Within ωB97M-V//r²SCAN+rVV10, CoCp2 adsorbed on β-Si3N4(0001) with 6.0 OH and 6.0 NH per nm² (intact molecule, surface coverage 0.67 nm^-2) (remark: not checked against measurements; the surface is metastable, as it has a lower form) is found to have an adsorption energy (negative if bound) of -0.61 eV.
Within RPBE-D3//r²SCAN+rVV10, adsorbed atomic Cl on (2×1) Si(100) in which every dimer has one OH at one end and one H at the other, the OH ends all on the same side of the row (0.85 adsorbates per nm²) (remark: not checked against measurements; a bond of the surface opens) is found to have an adsorption energy (negative if bound) of -2.04 eV and a ΔE_ads relative to ½ Cl2(g) of -0.74 eV.
SiMe3Cl adsorbed on hydroxylated wurtzite ZnO(0001), with 5.6 bridging OH per nm² (intact molecule, surface coverage 0.92 nm^-2) was studied in rev-vdW-DF2//r²SCAN+rVV10 (remark: not checked against measurements; the slab has an unscreened polarization field; at best metastable, as a reacted form is lower in r2SCAN+rVV10), where its adsorption energy (negative if bound) equals -0.47 eV.
BuPO3H2 adsorbed on α-cristobalite SiO2(101) with 2.4 OSiMe3 and 2.4 OH per nm² (intact molecule, surface coverage 0.61 nm^-2) was studied in ωB97M-V//r²SCAN+rVV10 (remark: not checked against measurements; distant slab atoms move, so it may depend on the cell's size; one of several forms of this termination), where its adsorption energy (negative if bound) equals -1.32 eV.
RuCpEt(CO)2 adsorbed on Ru(0001), with a quarter layer of O in hcp hollows (2×2) (intact molecule, surface coverage 0.99 nm^-2) was studied in vdW-DF2 (remark: not checked against measurements; at best metastable, as a reacted form is lower in r2SCAN+rVV10), where its adsorption energy (negative if bound) equals -0.60 eV.
Within r²SCAN+rVV10, SiMe3(NMe2) adsorbed on bare CoSi2(111), ending in a Si-Co-Si trilayer (intact molecule, surface coverage 0.91 nm^-2) (remark: not checked against measurements) is found to have an adsorption energy (negative if bound) of -1.11 eV.
Within rev-vdW-DF2//r²SCAN+rVV10, hydroxylated bixbyite In2O3(111) (3.4 bridging OH per nm²) with adsorbed BCl3 (intact molecule, surface coverage 0.56 nm^-2) (remark: not checked against measurements) is found to have an adsorption energy (negative if bound) of -2.11 eV.
SiCl4 adsorbed on TiN(111), with a full layer of NH in the places of the next N (coverage 1.08 per nm², intact) was studied in RPA@PBEsol//r²SCAN+rVV10 (remark: not checked against measurements; an idealized termination), where its adsorption energy (negative if bound) equals -0.32 eV.